Computed values

| crystal | symmetry | system | theory | net magnetic moment [μB per atom] | lab value |
|---|---|---|---|---|---|
| Ni₅Pt₆Mn | P4/mmm, no. 123 | - | vdW-DF-cx | 0.78 | - |
| iron palladium | R-3m, no. 166 | at a pressure of 3 GPa | AM05 | 1.58 | FePd (disordered fcc, Fm-3m) at ambient pressure: saturation moment per atom 1.5 μB (298 K, atomically disordered) |